According to r²SCAN+rVV10, the reaction SiMe3(NHSiMe3) → hmds* + H* (by N-H scission; SiMe3(NHSiMe3) = hexamethyldisilazane) on pristine Mo(110) (supercell area of 1.12 nm²) (remark: not checked against measurements) has a reaction energy from the separated reactants to the adsorbed products of -1.67 eV.
According to optB88-vdW//rev-vdW-DF2, NHN(a) → N<sub>2</sub>(a) + H(a) on the Ru(10-11) facet (remark: not checked against measurements) has a reaction energy for separately adsorbed reactants and products of -0.27 eV.
According to ωB97M-V//r²SCAN+rVV10 with a CCSD(T) cluster correction, the reaction O-H* + O-AlMe(OiPr)* → (O)2Al(OiPr)* + CH4 (later ligand exchange; following O-H* + AlMe2(OiPr) → O-AlMe(OiPr)* + CH4; the grafted Al is bonded to one O and one OH of the surface) on a-SiO<sub>2</sub> with 4.1 OH/nm² (surface supercell of 1.45 nm²) (remark: not checked against measurements; one patch of a glass that a learned potential made) has an overall reaction energy, products separated of -0.12 eV.